Computed values

| Formula | Symmetry | Case | Method | Remark | Result |
|---|---|---|---|---|---|
| Nb2InSn | Cm | - | r2SCAN meta-GGA | - | volume 21.5 Å³ per atom |
| Pt2WO5 | P1 | - | r2SCAN meta-GGA | - | net moment 0.00 μB per atom |
| K8Pb2O7(O2) | P1 | (101) surface | r2SCAN meta-GGA | may be polar | surface energy 0.45 J/m² |
| YZr2NbO8 | Fmm2 | - | r2SCAN meta-GGA | - | net moment 0.00 μB per atom |
| AlHfVO6 | P312 | - | r2SCAN meta-GGA | - | energy of formation -2.93 eV per atom |
| Bi2CrS4 | C2/m | - | r²SCAN+rVV10 | - | volume 22.8 Å³ per atom |
| TlFeO(CO3) | Pbcm | - | r²SCAN+U | - | computed least direct gap 2.58 eV |
| BaRh2SiS6 | C2/m | - | r2SCAN meta-GGA | - | energy of formation -0.95 eV per atom |
| Sr-åkermanite (strontium magnesium disilicate) | - | (201) surface | r2SCAN meta-GGA | - | surface energy 1.21 J/m² |
| Sc3MoN5 | P-1 | - | r2SCAN meta-GGA | - | density 4.50 g/cm³; energy above competing phases 77 meV/atom; cohesive energy 6.16 eV/atom |
| SrLaFe4Si4 | P4/mmm | - | r2SCAN meta-GGA | - | energy of formation -0.36 eV per atom |
| Nb4Ge3 | P-3m1 | - | r2SCAN meta-GGA | - | density 8.13 g/cm³; energy above competing phases 123 meV/atom; cohesive energy 5.73 eV/atom; states at Fermi level 0.52 per eV per atom |
| Ba3Nb3HO8 | C2/m | - | r2SCAN meta-GGA | - | energy of formation -2.76 eV per atom |
| MnFeN2 | I-42d | (102) surface | r2SCAN meta-GGA | - | surface energy 1.57 J/m² |
| GdTaB4 | P6/mmm | ion: Cu, by: interstitial, directions: 1 | r²SCAN (on a learned potential's structures, which DFT didn't relax again where its forces were small, with any size correction from that potential's own relaxations) | - | migration barrier for interstitial Cu along the easiest path 1.36 eV |
| Hg3BeS4 | P42/mcm | - | r²SCAN+rVV10 | - | energy of formation -0.21 eV per atom |
| Sn2GeO4 | P42/mbc | - | r²SCAN+rVV10 | - | volume 14.5 Å³ per atom |
| BaFeSn | P-1 | - | r2SCAN meta-GGA | - | volume 30.4 Å³ per atom |
| Ba3ScInN4 | C2/c | - | r2SCAN meta-GGA | - | volume 24.0 Å³ per atom |
| thorium sesquiselenide | P42/nmc | - | r2SCAN meta-GGA | - | shear modulus 39 GPa; Young's modulus 102 GPa |
| TlTaO3 | P4mm | - | r2SCAN meta-GGA | - | energy of formation -2.40 eV per atom |
| Fe7Ge | I4/mmm | - | r2SCAN meta-GGA | - | energy of formation 0.01 eV per atom |
| Ti3SiC | Pnma | no spin | r2SCAN meta-GGA | - | volume 13.4 Å³ per atom |
| MgBeS2 | Pna21 | - | r²SCAN+rVV10 | - | volume 18.1 Å³ per atom |
| Mg3HfO5 | Pmn21 | - | r2SCAN meta-GGA | - | net moment 0.00 μB per atom |
| ZnTa2O5 | C2/c | - | r2SCAN meta-GGA | - | computed least direct gap 0.53 eV |
| K2ZnP | R-3m | - | r2SCAN meta-GGA | - | net moment 0.00 μB per atom |
| Cu3FeRh4O9 | P-6m2 | - | r²SCAN+U | - | gain of the lowest order found, collinear or not, over the try's own 25.0 meV per magnetic atom; gain of a non-collinear order with the crystal held 25.1 meV per magnetic atom; angle between the nearest spins that lie on no one line 120 °; gain of a non-collinear order over the lowest collinear one 21.5 meV per magnetic atom; gain of a non-coplanar order over the lowest flat or collinear one 0.0 meV per magnetic atom; magnetisation with spins free to turn 0.00 T |
| Na3PbTe | R-3m | - | HSE06 with spin-orbit coupling | - | computed band gap 0.00 eV |
| MnPdGa4 | P42/mmc | - | r2SCAN meta-GGA | - | computed band gap 0.00 eV |
| Bi3OsO7 | P21 | - | r2SCAN meta-GGA | - | largest atomic moment 1.15 μB; magnetisation 0.00 T; lead of parallel spins over the best other order -214 meV per magnetic atom |
| Ta2Mn | I4/mmm | - | r2SCAN meta-GGA | - | density 14.89 g/cm³; cohesive energy 6.45 eV/atom; states at Fermi level 0.351 per eV per atom |